First-principles data

formation of Al(CH3)2* and H* from AlH(CH3)2* on the Al/Sc-terminated Al3Sc(111) slab with CH3 preadsorbed at a surface density of 8.6 nm⁻², lateral cell area: 1.16 nm²; RPBE//rev-vdW-DF2 (remark: this method puts whole depositions too far uphill); ΔE_rxn (species adsorbed separately) 0.38 eV
H/Mo(110) at a coverage of 1.2 atoms/nm², recoil ejection of MoH from the surface, kick along the outward normal to the group MoH as a whole with ligands that it shared with its neighbours, which has 10 Mo-Mo and 2 H-Mo bonds to the surface and whose Mo lies 1.11 Å below the highest atom, 0.84 nm² cell at 0 K; PBEsol on r2SCAN geometries (remark: the same calculation in r2SCAN missed its lab check on differences between elements' cohesive energies); energy to remove a neutral MoH fragment to infinity without any relaxation 9.99 eV
beta-gallium sesquioxide in C2/m, Na substitutional on Ga (NaGa), on Ga bonded to 6 O at 2.00 Å on average, magnetization 1 μB per cell at charge -1 and 0 μB per cell at charge -2; DFT (r2SCAN) (remark: this method missed its lab check); (-1/-2) CTL above the VBM 0.71 eV; (-1/-2) CTL below the CBM 2.31 eV
galena (lead monosulfide), Re substitutional on Pb (RePb); r2SCAN+rVV10 with HSE06 band edges (remark: a further charge may be stable; this method missed its lab check); most positive stable charge 2 e